First-principles data

GeSiO4 (space group C2/m, monoclinic) was studied in PBEsol, where its hole mass (harmonic mean over directions) equals 1.261 m_e.

MgPb2S2Se (space group Immm) was studied in WC, where its hole mass (harmonic mean over directions) equals 0.239 m_e.

pyrochlore Y2Ge2O7 (space group Fd-3m) (+1.2% uniaxial strain along [111]) was studied in r2SCAN (remark: doubtful), where its hole mass (harmonic mean over directions) equals 1.606 m_e.

Within PBE, AsTaF8 (space group Cmmm, orthorhombic) (remark: doubtful) is found to have a hole mass (harmonic mean over directions) of 2.995 m_e.